r²SCAN run on an O vacancy with added 2 H near the interface of amorphous SiO2 on amorphous InGaZnO4 (model 2), 0.4 Å into the amorphous SiO2 from interface 1 (remark: one site in one model; shallow levels aren't counted; the passivant doesn't stay bonded at the defect; includes a wider rearrangement of the stack; its depth differs with its charge) finished: q(E_F = E_VBM), a-InGaZnO4 = 4 e, stable charge state at the CBM of amorphous InGaZnO4 = 2 e